Compound, Symmetry, System, Method, Remark, Result
GaSm, Cmcm, -, r2SCAN, -, main component Vzz of the EFG tensor at Ga 3.06 ×10²¹ V/m²; EFG asymmetry (Ga) 0.97; Ga quadrupolar coupling constant CQ (absolute value) 12.7 MHz; highest Ga NQR frequency 7.25 MHz
IrK₂F₆, P-3m1, 193Ir Mössbauer parameters, r2SCAN, -, ΔEQ(Ir) 6.78 mm/s; main component Vzz of the EFG tensor at Ir 44.0 ×10²¹ V/m²; EFG asymmetry (Ir) 0.00
GaPdPt₂, Fmmm, -, r2SCAN, -, hyperbolic bandwidth 0.00 eV
SrBa₃Ge₂, Ibam, -, r2SCAN + SOC, "The undoped crystal's own electrons and holes change the coefficient by 10 μV/K or more up to 10¹⁹ per cm³ at 300 K, up to 10¹⁹ at 600 K and up to 10²⁰ at 900 K, and the second set's often at heavier doping and lower temperature too. Those values, of which some even have their sign reversed, hang on the gap, and on giving electrons and holes the same relaxation time. r2SCAN usually makes a gap too narrow. HSE06 gives these bands a gap of 0.24 eV", "thermopower S (undoped, a direction, 900 K) -16 μV K⁻¹"